Simulation summary

- stack of MoS2, MoS2 and WS2 (bottom to top) in AbA BcB CbC stacking, stacking written from the bottom layer up, anion sites capitalized, lattice mismatch fully accommodated by strain: DFT (LDA) (remark: not checked against measurements) lattice constant a 3.124 Å, Δφ (electrostatic potential in vacuum, above minus below) -43.5 mV, out-of-plane 2D polarisation (positive upwards) -0.385 pC/m
- beta-trisilicon tetranitride, P substitutional on N (PN), N sublattice position coordinated by 3 Si atoms, mean separation 1.74 Å, total spin magnetization 1 μB (charge state -1), 0 μB (charge state -2), metastable state of the -2 defect: DFT-HSE06 (remark: one charge is never the lowest (negative U); such values missed their lab check) photoluminescence linewidth at 0 K for recombination of a valence-band hole with the defect in charge state -2 0.75 eV
- ZrO2, tetragonal, S.G. P42/nmc, cation sites 3.12% Ga and 3.12% Nb, relaxed lattice parameters and positions (zero stress), one Zr30GaNbO64 SQS, no configurational averaging: DFT-r2SCAN (remark: not checked against measurements) short lattice constant of the pseudocubic cell 5.083 Å, intermediate pseudocubic lattice constant 5.085 Å, longest pseudocubic lattice parameter 5.232 Å
- V(O)H2 + H⁺ + 2e⁻ channel in the electron ionization of gas-phase V(O)H3: r²SCAN-D4//ωB97X-D3(BJ) (remark: not checked against measurements) thermochemical onset at 0 K 15.87 eV
- ZrZn in Pm-3m: RPBE//rev-vdW-DF2 (remark: not checked against measurements) E_f -0.3 eV per atom
- elemental silicon, Zn-Zn pair (ZnSi–ZnSi), charge 0, spin 1, about D3d symmetry, nucleus: Si with 4 Si at 2.35 to 2.36 Å, 3.8 Å from the atom with the most spin, mean of 12 alike: DD-PBE0 on HSE06 geometries (remark: the ground state is unsure; probably depends on the cell's size) integrated spin magnetization in the atom's Voronoi volume 0.018 electrons
- an isolated pair of neutral Cd and Au atoms, lowest electronic state found, relative to the separate atoms: scalar-relativistic ωB97M-V (remark: not checked against measurements) two-body interaction energy at 0.9 Å separation 484.7 eV, two-body interaction energy at 1 Å separation 309.4 eV, two-body interaction energy at 1.1 Å separation 200.9 eV, two-body interaction energy at 1.2 Å separation 131.6 eV, two-body interaction energy at 1.3 Å separation 86.88 eV, two-body interaction energy at 1.4 Å separation 57.32 eV
- gas-phase AsH3⁺ formation via e⁻ + HfCl4(AsH3) → HfCl4 + AsH3⁺ + 2e⁻: B2GP-PLYP-D3(BJ)//ωB97X-D3(BJ) (remark: not checked against measurements) thermochemical onset at 0 K 10.08 eV
- calcium- and silicon-codoped wurtzite GaN, with 12.5% and 12.5% of cation sites occupied, respectively, relaxed lattice parameters and positions (zero stress), one Ga36Ca6Si6N48 SQS, no configurational averaging: DFT-PBEsol (remark: not checked against measurements) open-circuit LA velocity along c, vL^D 7.64 km s⁻¹
- MoSi2 in I4/mmm, Ta migration by the interstitial mechanism: PBEsol on r²SCAN geometries (remark: not checked against measurements) activation energy for migration within the (001) plane 1.51 eV, upper-bound activation energy for migration in three dimensions 3.42 eV, energy of the true interstitial relative to the lowest-energy configuration, in which it occupies a host site 0.28 eV, activation energy for migration as a true interstitial, with no stop on a host atom's site 1.35 eV
- amorphous In-Ga-Zn-O (In:Ga:Zn = 1:3:2), Ga atom (bonded to 5 O; 3.71 Å from the defect) at an O vacancy (charge 0; the missing O was bonded to 2 In, 1 Ga and 1 Zn; nearest metals In at 1.8 Å, In at 1.9 Å, Ga at 2.2 Å, Zn at 2.5 Å and Ga at 3.6 Å): DFT-r2SCAN (remark: such values missed their lab check; a learned potential made the glass) ⁷¹Ga QCC (C_Q) 16.4 MHz, quadrupole asymmetry parameter η 0.64
- a-InGaZnO4 cooled at a rate of 270 × 10¹² K/s, O atom (bonded to 1 In and 2 Ga; 2.46 Å from the defect) at an O vacancy holding one H (charge -1; as H on metal; the missing O was bonded to 2 In and 1 Ga; nearest metals Zn at 1.5 Å, In at 1.9 Å, Zn at 2.1 Å, Zn at 2.6 Å and Ga at 3.0 Å): LAK on r²SCAN geometries (remark: such values missed their lab check; a learned potential made the glass; metals trap two of the electrons, and in HSE06 such forms are almost never as stable as charge +1; includes a lasting rearrangement of the glass) oxygen-17 quadrupolar coupling C_Q 4.29 MHz
- amorphous In-Ga mixed oxide with a molar In-to-Ga ratio of 1:1, O atom (bonded to 2 In and 1 Ga; 2.53 Å from the defect) at an O vacancy (charge 0; the missing O was bonded to 2 In and 1 Ga; nearest metals Ga at 1.5 Å, In at 1.7 Å, In at 2.7 Å, Ga at 3.1 Å and Ga at 3.2 Å): DFT-r2SCAN (remark: such values missed their lab check; a learned potential made the glass) oxygen-17 quadrupolar coupling C_Q 5.84 MHz, quadrupole asymmetry parameter η 0.11
- the gas-phase abstraction BBr3 + H → BBr2 + HBr: CCSD(T)//ωB97X-D3(BJ) reaction enthalpy ΔHr (298 K) 48.3 kJ/mol
- step Ru(CH3)F4* + H* → RuF4* + CH4* on RuAl(100) with Al termination: RPBE//rev-vdW-DF2 (remark: this method puts whole depositions too far uphill) ΔE_rxn (species adsorbed separately) -0.43 eV
- amorphous In-Ga-Zn-O (In:Ga:Zn = 1:1:4), metal with a share of the trapped electrons at an O vacancy holding one H (charge -1; with two electrons trapped on metals): HSE06 on r²SCAN geometries (remark: such values missed their lab check, which had only other elements; a learned potential made the glass; most sites may ionize in a larger cell; some sites include a lasting rearrangement of the glass; most sites are probably less stable than at charge +1) absolute value of C_Q(¹¹⁵In), averaged over 8 In-occupied sites 288 MHz, lower end of the range of ¹¹⁵In C_Q magnitudes at 8 indium sites 138 MHz, maximum magnitude of the ¹¹⁵In quadrupolar coupling constant C_Q over 8 In sites 479 MHz, site-to-site variation in the absolute ¹¹⁵In quadrupole coupling constant C_Q (1σ, 8 indium sites) 114 MHz
- gas-phase reaction [La(SiMe3)3]2 → 2 La(SiMe3)3: a collision-limit estimate on ωB97M-V//PBE0-D3(BJ) (remark: not checked against measurements) upper bound on log10(k∞/s⁻¹) at 200 °C -14.1, upper bound on log10(k∞/s⁻¹) at 300 °C -7.6, upper bound on log10(k∞/s⁻¹) at 400 °C -3.1
- amorphous HfO2 film surface with an areal OH density of 6.7/nm², reaction O-H* + RuCpEt(CO)2 → O-Ru(C5H5)(CO)2* + C2H6 (RuCpEt(CO)2 = dicarbonyl(cyclopentadienyl)(ethyl)ruthenium), lateral cell area 1.19 nm², under 10 Pa of gas: transition-state theory on optB88-vdW//r²SCAN+rVV10 (remark: r2SCAN+rVV10 missed its lab check on sticking probabilities; one patch of a glass that a learned potential made; with estimated vibrations) log10(k/s⁻¹) from the adsorbed state at 250 °C -2.7
- Cu3Sn in P63/mmc, (11-20) top surface, current in that plane and perpendicular to [0001], single crystal with fully diffuse surfaces: r²SCAN + a Boltzmann size-effect model (remark: not checked against measurements; its bulk resistivity comes from a calculation that missed its lab check) ρ(295 K) of a square wire, w = h = 5 nm 27.1 μΩ-cm, ρ(295 K) of a square wire, w = h = 10 nm 17.2 μΩ-cm, ρ(295 K) of a square wire, w = h = 20 nm 12.2 μΩ-cm
- gas-phase ion-pair formation e⁻ + Ru(allyl)(CO)3 → Ru(CO)3⁻ + allyl⁺ + e⁻: ωB97M-V//ωB97X-D3(BJ) (remark: not checked against measurements) thermochemical onset at 0 K 9.12 eV
- bare Cu(111) slab, Cl atom (in CH3Cl2Si; bonded to Si, and to Cu of the surface) of reacted SiMeCl3 (split into CH3Cl2Si (on Cu) and Cl (on Cu)), surface concentration Γ = 1.14 nm⁻²: r²SCAN+rVV10 (remark: other products may be lower) bond length d(Cl-Si) 2.16 Å, adsorbate–surface Cl–Cu bond length 2.54 Å, height relative to the topmost heavy atom of the surface before adsorption 2.6 Å
- the gas-phase reaction SnMe(NMe2)3 + H2O → SnMe(NMe2)2(OH) + HNMe2: PBE0-D3(BJ) (remark: not checked against measurements; the barrier from the reactants' complex may be much higher) apparent enthalpy barrier of the single step at 298 K, relative to infinitely separated reactants -5.0 kJ/mol, entropy change from separated reactants to the transition state of one step (298 K, 1 bar) -160 J/(mol K)
- Cl on Sb's site in free-standing monolayer antimonene (buckled honeycomb): rev-vdW-DF2 (remark: the same atoms are lower as another defect; its spin or shape changed in this method; such values missed their lab check) donor level (1+/0) above Ev -0.53 eV, donor level (1+/0) below Ec 1.75 eV, defect level ε(+1/0) with respect to the vacuum level -5.49 eV
- fluorinated anatase TiO2(101), with 5.2 terminal F and 5.2 bridging F per nm², surface F atom (bonded to Ti; level with the surface's top heavy atom; one of 6 alike): PBEsol ΔSCF on r²SCAN+rVV10 geometries (remark: its lab check passed, but had no case like this) vacuum-referenced F 1s core-level binding energy calibrated against one experimental peak 691.04 eV
- the gas-phase ion-pair formation e⁻ + InF3(NHMe2) → InF3⁻ + HNMe2⁺ + e⁻: r²SCAN-D4//ωB97X-D3(BJ) (remark: not checked against measurements) thermochemical onset at 0 K 7.05 eV
- Al2O3 with an amorphous structure, reaction Al-O + HCl → Al-Cl + H-O of one molecule with one Al-O bond, at a typical 1.79 Å bond making Al–O–Al angles of 125° and 134°, target Al bonded to 4 O, leaving O to 3 Al: r²SCAN+rVV10 (remark: a learned potential made the glass; other bonds change too; the molecule falls apart with no barrier) ΔE_ZPE for the reaction (starting from the free gas and the empty glass) 0.18 eV
- reaction Ti(CH3CH(CH3)O)4* + H* → Ti(CH3CH(CH3)O)3* + CH3CH(CH3)OH* on Al-terminated Al3Ti(110): r²SCAN+rVV10//rev-vdW-DF2 (remark: the same calculation in rev-vdW-DF2 missed its lab check; the saddle is only one stage's, and another may be higher; DFT didn't follow the whole path) reaction barrier referenced to the separately adsorbed reactants 2.00 eV
- aqueous cleavage of the Si-H bond of Si-H on the dimer of a nine-atom cage cut from Si(100) and capped with H (a cluster model of silicon) by HF2⁻, explicit solvation by 3 further H2O, 1 mol dm⁻³ etchant, by an associative mechanism: LC-ωPBE-D3(BJ)/SMD//B3LYP-D4 (remark: this method missed its lab check) largest free energy barrier at 25 °C measured from the reactants or any preceding minimum 122.3 kJ/mol, log10(k_Eyring/s⁻¹) per bond at 25 °C with 1 mol/L etchant -8.6
- OH-terminated α-cristobalite SiO2(101), 4.9 single SiOH/nm², reaction O-H* + SiH4 → O-SiH3* + H2 (first ligand exchange), 1.63 nm² simulation cell: ωB97M-V//r²SCAN+rVV10 with a CCSD(T) cluster correction (remark: r2SCAN+rVV10 missed its lab check on barriers) surface reaction barrier from the adsorbed reactant, E_act 1.83 eV, transition state energy with respect to the isolated reactants 1.59 eV, reverse barrier from the adsorbed products 2.57 eV, energetic span δE, max(Ej − Ei) with state j after state i, desorption included 1.83 eV
- Si0.5Ge0.5(100)-(2×1), with one H on each dimer atom, reaction Si-H* + SiMe3(NMe2) → Si-SiMe3* + HNMe2 (SiMe3(NMe2) = (dimethylamino)trimethylsilane), 1.22 nm² cell, gas at 10 Pa: transition-state theory on rev-vdW-DF2//r²SCAN+rVV10 (remark: this method missed its lab check on sticking probabilities; one random arrangement of the alloy; with estimated vibrations) log10(k/s⁻¹) from the adsorbed state at 250 °C -1.4
- Ti–Ga pair (neutral atoms, isolated), unrestricted formalism, lowest electronic state obtained: scalar-relativistic r²SCAN ⟨S²⟩ value at R = 0.25 Å 3.76, ⟨S²⟩ value at R = 0.3 Å 3.77, ⟨S²⟩ value at R = 0.35 Å 3.77, ⟨S²⟩ value at R = 0.4 Å 0.75, ⟨S²⟩ value at R = 0.45 Å 3.77, ⟨S²⟩ value at R = 0.5 Å 3.77
- a shorted capacitor of polar (Pca21) Hf0.5Zr0.5O2 (001) between Ti-ended TiN(111) electrodes, 8 cation planes thick, ordered alloy, rock-salt TiN strained to fit the film, abrupt single-domain model, polarization counted from cubic fluorite, polarized from bottom to top, with one O moved from the film's outermost layer into the electrode at the bottom interface, one per 79 Å², neutral cell: r²SCAN+rVV10 (remark: not checked against measurements; an electrode reconstructed; the vacancy moved or changed its form; the defect is spread over several sites; the film became distorted at an interface) distance from the moved O to the nearest O (after relaxation) 2.83 Å, distance from the moved O to the nearest N (after relaxation) 2.95 Å